DFT results

SevenNet-0 (machine-learned potential) gives Li₄Tl₂Al₂SeS₇ (P1) a Li₂TlAlSe₄–Li₂TlAlS₄ mixing energy (I4̄ endmembers as reference) of 0.012 meV per atom.